First-principles data

| crystal | space group | functional | total-energy difference E − E_R3m [meV atom⁻¹] |
|---|---|---|---|
| SiC | P-6m2 | PET-OMAD-S (machine-learned potential) | 1298 |